crystal & space group & case & measured & theory & remark & result \\
\hline
C1 Hf1 N2 Zr2 & C2/c & - & - & r2SCAN & - & density of states N(E) averaged over approximately EF ± 0.4 eV 0.262 states/eV per atom \\
Co1 Ni1 Si4 & C2/m & +3% uniaxial deformation along [001], cell otherwise fixed & - & PBE & - & density of states N(E) averaged over approximately EF ± 0.4 eV 0.212 states/eV per atom; strain energy per atom 8.913 meV/atom; uniaxial stress (tension positive) 7.123 GPa \\
PdSe & P42/m & -1.2% uniaxial strain along [110] & - & RPBE & - & density of states N(E) averaged over approximately EF ± 0.4 eV 0.208 states/eV per atom \\
C1 Hf1 Si1 Sn1 & P3m1 & keeping the GeSiCSn lattice & - & rVV10 & - & density of states N(E) averaged over approximately EF ± 0.4 eV 0.528 states/eV per atom \\
NiAs-type chromium antimonide & - & opposite spins on successive (0001) layers & CrSb (P63/mmc): ordered moment = 2.7 μB (for Cr, 298 K, neutron diffraction) & PBE & - & density of states N(E) averaged over approximately EF ± 0.4 eV 0.404 states/eV per atom; maximum atom-resolved spin moment 2.594 μ_B; energy relative to the FM-initialized state -111.5 meV per Cr atom \\
Br1 Fe1 P1 Zn1 & Pm & - & - & r2SCAN & - & density of states N(E) averaged over approximately EF ± 0.4 eV 0.401 states/eV per atom; maximum atom-resolved spin moment 3.050 μ_B \\
As1 Ga2 N1 & Pm & keeping the Ga2NP lattice & - & LDA & - & density of states N(E) averaged over approximately EF ± 0.4 eV 0.083 states/eV per atom \\
face-centered cubic copper & - & - & - & TPSS & - & density of states N(E) averaged over approximately EF ± 0.4 eV 0.317 states/eV per atom \\
WSTe & Pm & -3% uniaxial strain along [010], other dimensions held & - & PBE+D3(BJ) & - & density of states N(E) averaged over approximately EF ± 0.4 eV 0.326 states/eV per atom; strain energy per atom 10.23 meV/atom; uniaxial stress (tension positive) -5.013 GPa \\
VSn3S8 & P2/m & -0.75% uniaxial strain along [100] & - & LDA & - & density of states N(E) averaged over approximately EF ± 0.4 eV 0.345 states/eV per atom; spin polarization near EF 38.19 %; maximum atom-resolved spin moment 0.689 μ_B \\
Ni4 Se1 Te3 & P-6m2 & - & - & AM05 & doubtful: the average over energy may be far from the value at the Fermi level itself, and can even change the other way & density of states N(E) averaged over approximately EF ± 0.4 eV 0.681 states/eV per atom \\
MnFe2Pt4Co5 & Pmmm & - & - & LDA & - & density of states N(E) averaged over approximately EF ± 0.4 eV 1.352 states/eV per atom; spin polarization near EF 0.51 %; maximum atom-resolved spin moment 2.684 μ_B \\